- orthorhombic HfTiSi4 in F222, No. 22, pressurized to 2.5 GPa: PBEsol average DOS within approximately ±0.2 eV of the Fermi level 0.347 states/eV per atom
- tetragonal InLiO in P4/mmm, No. 123, under biaxial strain of +1% in the (001) plane: r2SCAN average DOS within approximately ±0.2 eV of the Fermi level 0.130 states/eV per atom, energy relative to the unstrained structure 1.348 meV atom⁻¹, average in-plane normal stress (+ tensile, − compressive) 1.553 GPa
- hexagonal TiSiC2 in P-6m2, No. 187: r2SCAN+rVV10 average DOS within approximately ±0.2 eV of the Fermi level 0.090 states/eV per atom
- ZrTiBi2Br2, 2D sheet: PBEsol average DOS within approximately ±0.2 eV of the Fermi level 0.653 states/eV per atom, highest spin moment of any atom 0.001 Bohr magnetons
- tetragonal HgBa2CuO4 in P4/mmm, No. 123, under biaxial strain of +3% in the (001) plane: BLYP average DOS within approximately ±0.2 eV of the Fermi level 0.108 states/eV per atom, energy relative to the unstrained structure 15.54 meV atom⁻¹, average in-plane normal stress (+ tensile, − compressive) 4.004 GPa
- Hf2NbTiSi4 in Pm: r2SCAN+SOC average DOS within approximately ±0.2 eV of the Fermi level 0.391 states/eV per atom
- monoclinic Ni2Cu3Al3 in C2/m, No. 12: r2SCAN average DOS within approximately ±0.2 eV of the Fermi level 0.313 states/eV per atom
- rhombohedral LuSnPBr in R3m, No. 160: rVV10 average DOS within approximately ±0.2 eV of the Fermi level 0.605 states/eV per atom, mean Fermi speed 2.392 10⁵ m/s